Computed values

When ZnRu5Ta4 (P4/mmm, No. 123) is calculated with vdW-DF3-opt1, the calculated electronic band gap is 0.0 eV. When a (101) slab of GeSi2 (I4_1/amd, No. 141) (hydrogen-terminated film, 15.2 Å thick) is calculated with r2SCAN meta-GGA, the VBM depth below vacuum is 4.6 eV. We ran HSEsol on kaolinite (H4Al2Si2O9) and found that its calculated minimum direct band gap is 7.024 eV. We ran r2SCAN meta-GGA on a neutral As vacancy defect (site 1 of 5) in Al6GaP2As5 (Imm2, No. 44) (periodic cell with 28 atoms) and found that its average outward displacement of the defect's nearest neighbors is -0.154 Å and its maximum atomic displacement in the host lattice is 0.891 Å. We ran HSE06 hybrid DFT on a neutral Te vacancy defect in Zn3S2Te (R3m, No. 160) (periodic cell with 24 atoms) and found that its calculated largest energy gap near the Fermi level is 1.451 eV and its calculated electronic gap between occupied and empty levels is 1.451 eV. We ran MS-PBEl on a (100) slab of Ag2CaSiSe4 (I222, No. 23) (3.5 Å thick) (remark: doubtful: it includes the strain energy of another functional's geometry) and found that its γ_surf is 0.1 J/m2. We ran DFT (PBEsol) on ScY3C2Se2 (P3m1, No. 156) and found that its frequency of the lowest Γ-point optical mode (negative values denote imaginary frequencies) is 75.00 1/cm. We ran DFT (PBEsol) on Fe on the vanadium site in D022 vanadium trialuminide (x_Fe = 20%) and found that its length of lattice vector a is 3.747 Å, its c lattice constant is 8.141 Å, its ⟨d⟩ from the doped site to its 12 NNs is 2.714 Å and its change in average atomic volume is -0.932 %. We ran r2SCAN meta-GGA on Pd16Al15Ir (R3) and found that its density of states within about 0.4 eV of the Fermi energy is 0.358 states/eV per atom. When a (001) film of ThN (about 13 Å thick, with Zr for the outermost Th) is calculated with HISS, the calculated electronic band gap is 0.0 eV. We ran DFT (PBEsol) on a (0001) slab of CoMn3 (P6_3/mmc, No. 194) (3.9 Å thick) and found that its work function is 5.1 eV. We ran r2SCAN+D4 on a neutral In vacancy defect (site 3 of 8) in ordered InP0.5As0.375Sb0.125 (Cm, No. 8) (32 atoms per supercell, pure elements as reference) (remark: doubtful) and found that its formation enthalpy is 4.3 eV. We ran optPBE-vdW on a (100) slab of ordered In0.5Ga0.5P0.5As0.5 (Pmm2, No. 25) (10.1 Å thick) and found that its VBM depth below vacuum is 5.1 eV. When Al2Te3 (Cc) is calculated with r2SCAN meta-GGA, the length of lattice vector a is 7.318 Å, the lattice parameter b is 12.88 Å and the c lattice constant is 7.282 Å. When a neutral Zn-on-Ti antisite (14-fold site) in ZnTi4N2 (Cmcm, No. 63) (42 atoms per supercell, pure elements as reference) is calculated with HSE06 hybrid DFT (remark: doubtful: it includes the strain energy of another functional's geometry), the formation enthalpy is 2.1 eV. When a (110) slab of gallium niobate (I4_1md, No. 109) (4.6 Å thick) is calculated with HSE06 hybrid DFT, the VBM depth below vacuum is 9.0 eV. We ran DFT (PBEsol) on ordered Sn0.5Ge1.5C (P3m1, No. 156) and found that its average volume per atom is 17 Å³ per atom. We ran DFT (PBEsol) on a (110)-oriented film of Pd2ScY (thickness ≈ 7 Å, Cu substituted for the outermost Pd) and found that its density of states within about 0.2 eV of the Fermi energy is 0.975 states/eV per atom. When the (110) surface of Ta2Nb2CrN5 (I4mm) (6.5 Å film) is calculated with BEEF-vdW (remark: not the ground state), the net magnetization is 0.3 μB per atom. We ran HSE06 hybrid DFT on P on the S site (10-fold site) in Bi2Sr2O2S3 (C2/m, No. 12) (1/9 substitution) and found that its calculated largest energy gap near the Fermi level is 1.853 eV and its calculated electronic gap between occupied and empty levels is 0.000 eV. When a two-dimensional crystal of CdCl2-type cobalt chloride (2 layers thick) is calculated with mTASK, the electron affinity (EA) is 4.2 eV. We ran DFT (PBEsol) on Zr on the Ti site in AgNi2Ti2 (P4/mbm, No. 127) (1/12 substitution) and found that its substitutional energy is 0.0 eV. We ran r2SCAN meta-GGA on ordered MgGa0.5In1.5O4 (R3m, No. 160) and found that its electron effective mass is 0.25 m0. When FePtNi (C2) is calculated with SevenNet-0 (machine-learned potential), the average volume per atom is 13 Å³ per atom.